First-principles data

With DFT-HSE06, we obtain for Ti₃VMo₄Pd₄ (Amm2, #38) (remark: doubtful: it includes the strain energy of another functional's geometry) an energy relative to the I4mm order of -0.682 meV/atom.
With HSE12s, we obtain for Sr₃MnFeO₇ (Cmcm, #63) (remark: not the ground state; doubtful: it includes the strain energy of another functional's geometry) an energy relative to the I4mm order of -7.241 meV/atom.
With HISS, we obtain for MgCo₂AsP (Cm, #8) (remark: doubtful: it includes the strain energy of another functional's geometry) an energy relative to the I4mm order of -5.449 meV/atom.
With SevenNet-l3i5 (machine-learned potential), we obtain for Zr₆TiV₃Ag₂ (Cmcm, #63) (remark: not the ground state) an energy relative to the I4mm order of 6.103 meV/atom.
With HISS, we obtain for KRb₃Li₄Te₄ (Amm2, #38) (remark: doubtful: it includes the strain energy of another functional's geometry) an energy relative to the I4mm order of -0.001 meV/atom.
Calculations on SrRh2SiGe (Cm) with DFT-HSE06 (remark: doubtful: it includes the strain energy of another functional's geometry) yield an energy relative to the I4mm order of 2.718 meV/atom.
Calculations on Rb2I3BrF2 (Pmm2) with PBE0-1/3+SOC (remark: doubtful: it includes the strain energy of another functional's geometry) yield an energy relative to the I4mm order of -6.646 meV/atom.
Calculations on Pt₂CoPdNi₄Si₄ (Amm2, #38) with mBEEF (remark: doubtful: it includes the strain energy of another functional's geometry) yield an energy relative to the I4mm order of -6.066 meV/atom.
Calculations on VWMoPd (P4mm, #99) (P4mm order with 43% unlike pairs) with DFT-HSE06 (remark: doubtful: it includes the strain energy of another functional's geometry) yield an energy relative to the I4mm order of -41.88 meV/atom.
With PET-OMat-S (machine-learned potential), we obtain for Hf₃ScGe₄Sb₄ (Amm2, #38) an energy relative to the I4mm order of 1.277 meV/atom.
With DFT-r2SCAN, we obtain for NbMoCo (Cm, #8) (Cm order) (remark: doubtful: it includes the strain energy of another functional's geometry) an energy relative to the I4mm order of 98.21 meV/atom.
Calculations on W₂IrRh₃Al₂ (Amm2, #38) with AM05 (remark: doubtful: it includes the strain energy of another functional's geometry) yield an energy relative to the I4mm order of 1.535 meV/atom.
Calculations on GdCoPbSi₂ (Aem2, #39) with DFT-r2SCAN (remark: doubtful: it includes the strain energy of another functional's geometry) yield an energy relative to the I4mm order of -62.42 meV/atom.
Calculations on K4Ca4AsP3 (Pmm2) with PET-OMat-S (machine-learned potential) yield an energy relative to the I4mm order of 0.083 meV/atom.
With PET-OMat-S (machine-learned potential), we obtain for Nb₃VCr₂Co₂ (Pmm2, #25) an energy relative to the I4mm order of -5.707 meV/atom.
With WC, we obtain for Li2CaAsP (Fmm2) (Fmm2 order) (remark: doubtful: it includes the strain energy of another functional's geometry) an energy relative to the I4mm order of -0.803 meV/atom.
Calculations on SrRu₂GeAs (Cm, #8) with vdW-DF3-opt1 (remark: doubtful: it includes the strain energy of another functional's geometry) yield an energy relative to the I4mm order of 4.575 meV/atom.